First-principles data

formula, space group, system, functional, volume [Å³ per atom]
orthorhombic InGaPAs, "Pmn2_1, orthorhombic", (001) in-plane biaxial strain of +2%, GGA-PBE, 25.5